Simulation summary

1. dissociation of adsorbed MoF₆ into adsorbed MoF₅ and F on Mo(110): rev-vdW-DF2 (remark: this method missed its lab check; an adsorbed state has a lower form, perhaps behind a barrier; the saddle is mainly another motion than the bond's breaking) forward activation barrier from the adsorbed reactant 0.65 eV
2. Ru(0001) whose terrace holds 1.0 F atoms per nm², etch step *RuOF + *F → RuOF2(g) (the Ru is an adatom, and takes F from the terrace), simulation cell with a 1.01 nm² cross-section parallel to the surface: r2SCAN+rVV10 (remark: not checked against measurements) energy of reaction to the adsorbed products, desorption energy not included 0.15 eV
3. amorphous InGaZnO₄, O atom (bonded to 1 In and 2 Ga at 1.84 to 2.12 Å), defect-free quenched configuration #8: LAK on r2SCAN geometries (remark: such values missed their lab check; a learned potential made the glass) C_Q(¹⁷O) -3.84 MHz
4. GaSe-type GaTe monolayer on a polar α-In₂Se₃ monolayer, 1×1 on 1×1 cells, the polar layer strained to fit, the polar layer's dipole towards GaSe-type GaTe, which lies on its fourfold side: HSE06-D3(BJ) on r2SCAN+rVV10 geometries (remark: not checked against measurements) V(top vacuum) − V(bottom vacuum) 1.436 V
5. Si, substitutional magnesium, q = -2: DFT-PBEsol magnesium–silicon distance for the 4 closest silicon neighbors 2.48 Å, Mg–Si stretching force constant for the 4 nearest Si neighbors 6.3 eV/Å²
6. dissociation of adsorbed CH₃I into adsorbed CH₃ and I on the Al/Rh-terminated RhAl(110) surface: harmonic transition-state theory on RPBE//rev-vdW-DF2 log10 of the forward rate constant in s⁻¹ at 200 °C 5.0, log10 of the forward rate constant in s⁻¹ at 300 °C 6.4, log10 of the forward rate constant in s⁻¹ at 400 °C 7.4, log10 of the reverse rate constant in s⁻¹ at 300 °C, per site at unit coverages -1.6, base-10 logarithm of the reactive sticking coefficient at 300 °C -6.9
7. amorphous In-Ga-Zn oxide (In:Ga:Zn = 1:3:2), O vacancy holding one H (charge 0; as H on metal; the missing O was bonded to 2 Ga and 1 Zn; nearest metals Ga at 1.7 Å, Ga at 1.8 Å, Zn at 2.0 Å, Ga at 3.5 Å and Zn at 3.6 Å): LAK on r2SCAN geometries (remark: not checked against measurements; a learned potential made the glass; this form is never the stable one in HSE06) overall ESR hyperfine broadening from In, Ga and H nuclei (standard deviation σ) 121.6 mT, standard deviation of the full EPR spectrum due to In, Ga and H hyperfine splittings excluding the largest-contributing nucleus 9.3 mT, spin participation ratio (as a fraction of a cell of about 170 atoms) 0.027
8. gas-phase formation of Y(SiH₃)Cl₂ and SiH₃Cl from YCl₃ and Si₂H₆ by silylation: ωB97M-V//ωB97X-D3(BJ) (remark: not checked against measurements; the saddle lies below the separated products) singlet TS enthalpy relative to isolated reactants (T = 298 K) 98.4 kJ mol⁻¹
9. clean Ge(001)-2x1, reaction SiHCl3(g) → SiCl3* + H* (dissociative adsorption) at the two atoms of one dimer (bare Ge and bare Ge), cell cross-section 2.56 nm² parallel to the surface: transition-state theory on RPBE//r2SCAN+rVV10 (remark: r2SCAN+rVV10 missed its lab check on barriers) common logarithm of the barrier-crossing frequency per free site, in s⁻¹, from the gas at 1 Torr and 300 °C -6.2, common logarithm of the barrier-crossing frequency per free site, in s⁻¹, from the gas at 1 Torr and 400 °C -5.1, common logarithm of the barrier-crossing frequency per free site, in s⁻¹, from the gas at 1 Torr and 500 °C -4.2
10. a-InGaZnO (In:Ga:Zn = 5:1:3), O atom (bonded to 3 In; 3.28 Å from the defect) at an O vacancy (charge 0; the missing O was bonded to 2 In, 1 Ga and 1 Zn; nearest metals In at 1.6 Å, In at 2.0 Å, Zn at 2.5 Å, Ga at 2.8 Å and Zn at 3.6 Å): DFT-r2SCAN (remark: not checked against measurements; a learned potential made the glass; with the core hole its sign may differ) ΔE_B(O 1s, initial state) with respect to the pristine-film O average -0.49 eV, initial-state contribution to the O 1s binding energy shift, referenced to the same atom with no defect present -0.07 eV
11. Cl-adsorbed Pt(111) (θ = 3.7 Cl/nm², initially adsorbate-free surface), simulation cell with a 0.80 nm² cross-section parallel to the surface: RPBE//r2SCAN+rVV10 (remark: r2SCAN+rVV10 missed its lab check on level shifts; r2SCAN+rVV10's magnetism here may be an artefact) vacuum level relative to the Fermi level 5.35 eV, work function change relative to the unmodified surface -0.15 eV
12. amorphous In-Ga-Zn oxide (In:Ga:Zn = 2:2:1), Ga atom (bonded to 4 O; 2.69 Å from the defect) at interstitial H (charge -1; as H on metal; nearest metals In at 1.8 Å, Ga at 2.7 Å, In at 2.9 Å, Ga at 3.3 Å and Ga at 3.7 Å): DFT-r2SCAN (remark: not checked against measurements; a learned potential made the glass; usually not the lowest form at this charge; includes a lasting rearrangement of the glass; without the cell's charged background, about 0.2 eV higher per unit of positive charge; with the core hole its sign may differ) ΔE_B(Ga 1s, initial state) with respect to the pristine-film Ga average 0.23 eV, initial-state contribution to the Ga 1s binding energy shift, referenced to the same atom with no defect present 0.00 eV
13. tetragonal (P42/nmc) HfO2 with Lu on 6.25% of the cation sites and compensating vacancies on 1.56% of the O sites, stress-free, one quasi-random Hf30Lu2O63 cell: r2SCAN+rVV10 Z*(Lu), mean 3.93 e, Z*(Hf), mean 5.25 e, Z*(O), mean -2.63 e
14. antipolar o-ZrO₂ (Pbca) with Ti substituted at 6.25% of the cation sites, in-plane lattice fixed to the polar phase's (111) plane at -2% biaxial strain, most stable orientation of this phase, one Zr₃₀Ti₂O₆₄ special quasirandom structure: DFT-PBEsol (remark: not checked against measurements) energy referenced to the polar Pca21 film -17.6 meV per formula unit
15. clean (001) surface of C54-type TiSi₂, reaction Mo(NMe2)4 → Mo(NMe2)3* + NMe2* (Mo(NMe2)4 = tetrakis(dimethylamido)molybdenum), cell footprint 1.57 nm²: RPBE//r2SCAN+rVV10 (remark: not checked against measurements; a structure isn't fully relaxed; other bonds change too; the slab has a lower form) energy of the adsorbed products relative to the separated reactants, with surface annealing -1.06 eV
16. a-In-Ga-O (cation ratio In:Ga = 1:5), Ga atom (bonded to 5 O at 1.90 to 2.06 Å), defect-free quenched configuration #2: LAK on r2SCAN geometries (remark: such values missed their lab check; a learned potential made the glass; the sign means little, as η is near 1) gallium-71 quadrupolar coupling C_Q 15.8 MHz
17. Al₂O₃ (amorphous, 7.2 surface F per nm²), Al atom (in C2H6Al; bonded to 2 C, and to 2 F of the surface) of reacted AlMe3 (split into C2H6Al (on F) and CH3 (on Al)), surface coverage 0.90 nm⁻²: r2SCAN on r2SCAN+rVV10 geometries (remark: one small patch, and a learned potential made the glass; the surface is metastable, as it has a lower form; other products may be lower) ground-state partial charge on Al from Bader analysis 2.36 e, Bader charge of Al with the core hole (hole charge included) 2.56 e, Bader electrons gained by the adsorbate upon core-hole creation (overestimates the charge transfer) 0.15
18. dissociation of SiCl₃N(C(CH₃)(NCH₃))(CH₃)* into Me-amd* and SiCl₃* on Co/Si-terminated CoSi(100), Me-amd: N,N'-dimethylacetamidinate: optB88-vdW//rev-vdW-DF2 (remark: the same calculation in rev-vdW-DF2 missed its lab check; DFT didn't follow the whole path) E_TS relative to the gas-phase reactant -1.13 eV
19. otherwise H-covered Si(001)-2×1, with one Sb atom in the nearest like top site that isn't bonded to the site, reaction SiHCl3(g) → SiHCl2* + Cl* (dissociative adsorption) at the two atoms of one dimer (bare Si and bare Si), no H on Sb, 2.36 nm² cell: transition-state theory on r2SCAN+rVV10 (remark: this method missed its lab check on barriers) common logarithm of the rate constant in s⁻¹ for the adsorbed reactant to cross the barrier at 800 °C 11.0, common logarithm of the rate constant in s⁻¹ for the adsorbed reactant to cross the barrier at 1000 °C 11.1
20. dissociation of adsorbed CFCO into adsorbed CCO and F on Cu(111): harmonic transition-state theory on optB88-vdW//rev-vdW-DF2 (remark: the same calculation in rev-vdW-DF2 missed its lab check on barriers) log10 of the forward rate constant in s⁻¹ at 200 °C 11.0, log10 of the forward rate constant in s⁻¹ at 300 °C 11.5, log10 of the forward rate constant in s⁻¹ at 400 °C 11.8, log10 of the reverse rate constant in s⁻¹ at 300 °C, per site at unit coverages -2.5
21. dissociation of adsorbed HCN into adsorbed CN and H on W(110): rev-vdW-DF2 transition-state C–H bond length for the bond being broken 1.61 Å, imaginary frequency of the transition state (magnitude, rigid slab) 1040 cm⁻¹, net adsorbate charge at the transition state from Bader analysis -1.49 e, change in forward activation energy on including zero-point energy -0.16 eV
22. gas-phase dissociative electron attachment e⁻ + SeH(SiMe3) → Se(SiMe3) + H⁻: r2SCAN-D4//ωB97X-D3(BJ) (remark: not checked against measurements) thermochemical threshold at 0 K 2.56 eV
23. tetragonal W₅Si₃ (I4/mcm), vacancy on the tungsten sublattice: RPBE (remark: the same calculation in r2SCAN missed its lab check on diffusion in compounds) effective formation energy at 300 °C and exact stoichiometry 0.36 eV
24. Al₂O₃ (amorphous) on In₂O₃(001) (bixbyite), In atom (bonded to 6 O at 2.13 to 2.22 Å; 6.2 Å into the bixbyite In2O3 from the interface) in a stack: r2SCAN ΔSCF on HSE06 geometries (remark: atoms' shifts narrowly missed their lab check; one small model of the interface) core-level In 3d binding-energy shift (relative to the mean line inside the bixbyite In2O3) 0.00 eV
25. a-InGaZnO (In:Ga:Zn = 2:1:2), O atom (bonded to 2 In, 1 Ga and 1 Zn; 2.91 Å from the defect) at an O vacancy (charge 0; the missing O was bonded to 2 In and 2 Zn; nearest metals Zn at 1.6 Å, Zn at 1.7 Å, In at 1.9 Å, In at 2.6 Å and Ga at 3.4 Å): DFT-r2SCAN (remark: such values missed their lab check; a learned potential made the glass; the sign means little, as η is near 1) C_Q(¹⁷O) -2.63 MHz, η (EFG) 1
26. gaseous AlFI2: rev-vdW-DF2//r2SCAN+rVV10 (remark: only r2SCAN+rVV10 has a lab check's verdict) dimerization energy per dimer, negative if bound -1.64 eV
27. gas-phase EI fragmentation pathway CCl₂BrI + e⁻ → CClBrI + Cl⁺ + 2e⁻: CCSD(T)//ωB97X-D3(BJ) thermochemical threshold at 0 K 15.76 eV
28. Au: DFT-r2SCAN (remark: not checked against measurements) areal ballistic conductance for transport normal to the (001) plane 0.867 ×10¹⁵ S/m², areal ballistic conductance for transport normal to the (110) plane 0.903 ×10¹⁵ S/m², areal ballistic conductance for transport normal to the (111) plane 0.844 ×10¹⁵ S/m², orientation-averaged ballistic conductance per unit area 0.880 ×10¹⁵ S/m²
29. gas-phase reaction SbH2Me → SbH2 + Me: ωB97M-V//PBE0-D3(BJ) ΔH_diss(298 K) of the bond 237.4 kJ mol⁻¹, reaction Gibbs free energy at 298 K and 1 bar 194 kJ mol⁻¹, reaction Gibbs free energy at 500 K and 1 bar 164 kJ mol⁻¹, reaction Gibbs free energy at 700 K and 1 bar 135 kJ mol⁻¹
30. amorphous SiO₂ surface bearing 4.1 OH groups per nm², reaction Mo(CO)6 → Mo(CO)5* + CO at a full inhibitor layer of trimethoxy(phenyl)silane (bound by SiPh(OMe)3 + H* → SiC8H11O2* + CH4O; 2.1 per nm²), A = 1.45 nm², P = 10 Pa: transition-state theory on optB88-vdW//r2SCAN+rVV10 (remark: not checked against measurements; from a constrained structure, not a true saddle; one patch of a glass that a learned potential made; the slab has a lower form; with estimated vibrations) log10 of the net turnover frequency in s⁻¹ at 150 °C, neglecting competing reactions -14.7, log10 of the net turnover frequency in s⁻¹ at 250 °C, neglecting competing reactions -12.0, log10 of the net turnover frequency in s⁻¹ at 350 °C, neglecting competing reactions -10.1
31. third transition state in the aqueous cleavage of the Si-O bond of Si(OH)2-O in the ring Si(OH)2O(Si(OH)2O)3 (a cluster model of SiO2) by HF, 3 further explicit waters, etchant at 1 mol/L, associative path; at this point: H transfer: ωB97M-V/SMD//B3LYP-D4 Si-O Wiberg bond order (bond to the leaving group) 0.40, partial charge on the central Si from IAO population analysis 1.93 e, IAO charge on the leaving O -0.92 e
32. monoclinic W₂As₃ (C2/m), r2SCAN-optimized geometry with lattice parameters b < c < a: r2SCAN + Boltzmann transport with a constant mean free path (remark: not checked against measurements) relative resistivity change in a transverse magnetic field (orbital effect, averaged over three axes, B times mean free path of 100 T nm) 2.2 %, relative resistivity change in a transverse magnetic field (orbital effect, averaged over three axes, B times mean free path of 1000 T nm) 74 %, orbital Δρ_∥/ρ_0 averaged over three axes at Bℓ = 100 T·nm 1.2 %, orbital Δρ_∥/ρ_0 averaged over three axes at Bℓ = 1000 T·nm 31 %